Simulation summary

## [LaBr(H2O)7]²⁺ dissolved in water, square antiprismatic, singlet
ωB97M-V/SMD//B3LYP-D4 with no outer waters results
IAO charge on La: 1.67 e
IAO charge on the Br ligand: -0.66 e
average intrinsic atomic orbital (IAO) charge per coordinated water molecule: 0.14 e
intrinsic atomic orbital (IAO) charge of the most positive hydrogen: 0.430 e